Within DFT (r2SCAN), Rh3SnB in P4/mbm is found to have an α_V/3 at 300 K (r2SCAN, full QHA) of 10.0 ppm/K and a proportion of the positive part of the thermal expansion coefficient α at 300 K cancelled by phonons with Grüneisen parameter γ < 0, from the r2SCAN functional of 0.00 %.
Within DFT (r2SCAN), ScPtAl in Pnma is found to have an α_V/3 at 300 K (r2SCAN, full QHA) of 10.1 ppm/K, a proportion of the positive part of the thermal expansion coefficient α at 300 K cancelled by phonons with Grüneisen parameter γ < 0, from the r2SCAN functional of 1 %, a lowest linear thermal expansion coefficient in any direction at 300 K (r2SCAN) of 2.1 ppm/K and a maximum coefficient of linear thermal expansion in any direction at 300 K (r2SCAN) of 16.8 ppm/K.
BaTb2MgO5 in Pnma was studied in DFT (r2SCAN), where its α_V/3 at 300 K (r2SCAN, full QHA) equals 10.7 ppm/K and its proportion of the positive part of the thermal expansion coefficient α at 300 K cancelled by phonons with Grüneisen parameter γ < 0, from the r2SCAN functional equals 0.00 %.
Within r2SCAN+rVV10, YIn3S6 in P2_1/m is found to have an α_V/3 at 300 K (r2SCAN, full QHA) of 12.2 ppm/K and a proportion of the positive part of the thermal expansion coefficient α at 300 K cancelled by phonons with Grüneisen parameter γ < 0, from the r2SCAN functional of 0.00 %.
Within DFT (r2SCAN), olivine-type cadmium orthogermanate in Pnma is found to have an α_V/3 at 300 K (r2SCAN, full QHA) of 8.2 ppm/K and a proportion of the positive part of the thermal expansion coefficient α at 300 K cancelled by phonons with Grüneisen parameter γ < 0, from the r2SCAN functional of 7 %.
anti-CdI2-type ditantalum carbide was studied in DFT (r2SCAN), where its α_V/3 at 300 K (r2SCAN, full QHA) equals 4.5 ppm/K and its proportion of the positive part of the thermal expansion coefficient α at 300 K cancelled by phonons with Grüneisen parameter γ < 0, from the r2SCAN functional equals 0.00 %. Measurements on it find a linear thermal expansion coefficient of 7.8 10⁻⁶/K.
Ca6GeO8 in Fm-3m was studied in DFT (r2SCAN), where its α_V/3 at 300 K (r2SCAN, full QHA) equals 10.7 ppm/K and its proportion of the positive part of the thermal expansion coefficient α at 300 K cancelled by phonons with Grüneisen parameter γ < 0, from the r2SCAN functional equals 0.00 %.
ferric orthophosphate-II was studied in DFT (r2SCAN), where its α_V/3 at 300 K (r2SCAN, full QHA) equals 9.4 ppm/K and its proportion of the positive part of the thermal expansion coefficient α at 300 K cancelled by phonons with Grüneisen parameter γ < 0, from the r2SCAN functional equals 0.00 %.
MgZnSn2O6 in R3 was studied in DFT (r2SCAN), where its α_V/3 at 300 K (r2SCAN, full QHA) equals 8.3 ppm/K and its proportion of the positive part of the thermal expansion coefficient α at 300 K cancelled by phonons with Grüneisen parameter γ < 0, from the r2SCAN functional equals 0.00 %.
ZrNbC2 in R-3m was studied in DFT (r2SCAN), where its α_V/3 at 300 K (r2SCAN, full QHA) equals 6.3 ppm/K and its proportion of the positive part of the thermal expansion coefficient α at 300 K cancelled by phonons with Grüneisen parameter γ < 0, from the r2SCAN functional equals 0.00 %.
Within DFT (r2SCAN), LaPt4B in P6/mmm is found to have an α_V/3 at 300 K (r2SCAN, full QHA) of 10.4 ppm/K and a proportion of the positive part of the thermal expansion coefficient α at 300 K cancelled by phonons with Grüneisen parameter γ < 0, from the r2SCAN functional of 0.00 %.
hafnium digermanide in Cmcm was studied in DFT (r2SCAN), where its α_V/3 at 300 K (r2SCAN, full QHA) equals 10.9 ppm/K and its proportion of the positive part of the thermal expansion coefficient α at 300 K cancelled by phonons with Grüneisen parameter γ < 0, from the r2SCAN functional equals 0.00 %.
Within DFT (r2SCAN), HfZrRu2 in Fm-3m is found to have an α_V/3 at 300 K (r2SCAN, full QHA) of 6.4 ppm/K and a proportion of the positive part of the thermal expansion coefficient α at 300 K cancelled by phonons with Grüneisen parameter γ < 0, from the r2SCAN functional of 0.00 %.
Within DFT (r2SCAN), SrRuO4 in I4_1/a is found to have an α_V/3 at 300 K (r2SCAN, full QHA) of 9.3 ppm/K and a proportion of the positive part of the thermal expansion coefficient α at 300 K cancelled by phonons with Grüneisen parameter γ < 0, from the r2SCAN functional of 10 %.
LaB2C in R-3m was studied in DFT (r2SCAN), where its α_V/3 at 300 K (r2SCAN, full QHA) equals 7.0 ppm/K and its proportion of the positive part of the thermal expansion coefficient α at 300 K cancelled by phonons with Grüneisen parameter γ < 0, from the r2SCAN functional equals 0.00 %.
Ta7Cr in R-3m was studied in DFT (r2SCAN), where its α_V/3 at 300 K (r2SCAN, full QHA) equals 6.5 ppm/K and its proportion of the positive part of the thermal expansion coefficient α at 300 K cancelled by phonons with Grüneisen parameter γ < 0, from the r2SCAN functional equals 0.00 %.